Boron at the gallium position complexed with cadmium at the gallium position in wurtzite GaN (charge 0, spin 1/2, about C1 symmetry, nucleus: Cd with 4 N at 2.14 to 2.35 Å, part of the defect, 2.35 Å from the atom with the most spin) was studied in r²SCAN on HSE06 geometries (remark: the isotropic part lacks core polarization), where its ¹¹¹Cd isotropic hyperfine coupling constant equals 324 MHz and its anisotropic ¹¹¹Cd hyperfine coupling constant b (A∥ = a + 2b) equals -34.1 MHz.
Within PBEsol on HSE06 geometries, cadmium at the silicon position in quartz (SiO$_{2}$) in P3$_{2}$21 (charge +2, spin 2, about C2 symmetry, nucleus: Cd with 4 O at 2.12 to 2.13 Å, part of the defect, 2.12 Å from the atom with the most spin) (remark: a lower, rearranged state exists; the ground state is unsure; the isotropic part lacks core polarization) is found to have a ¹¹¹Cd isotropic hyperfine coupling constant of 121 MHz and an anisotropic ¹¹¹Cd hyperfine coupling constant b (A∥ = a + 2b) of 4.94 MHz.